compound  system  theory  remark  net spin on the atom (in its Voronoi cell) [electrons]  net s spin on the atom (in its PAW sphere) [electrons]  net p spin on the atom (in its PAW sphere) [electrons]  net d spin on the atom (in its PAW sphere) [electrons]
m-hafnia  lanthanum–lanthanum defect pair (LaHf–LaHf), charge -1, spin 1/2, about C1 symmetry, nucleus: Hf with 7 O at 2.06 to 2.20 Å, 2.16 Å from the atom with the most spin  HSE06  this charge is never the stable one  -0.015  -0.001  -0.001  -0.015